{"formula": "RuAsO4", "sg": "No. 109", "xc": "MS-B86bl", "computed E_gap [eV]": 0.0}
{"formula": "sudovikovite (PtSe2)", "xc": "DFT (r2SCAN)", "computed E_gap [eV]": 0.0, "experimental value": "PtSe2 (1T, P-3m1): band gap 0.62 eV (film, bilayer, scanning tunneling spectroscopy)"}
{"formula": "WNb2Al9", "sg": "Fmmm", "xc": "OFR2", "computed E_gap [eV]": 0.0}
{"formula": "Fe3CoNi2", "sg": "No. 47", "xc": "DFT (r2SCAN)", "computed E_gap [eV]": 0.0}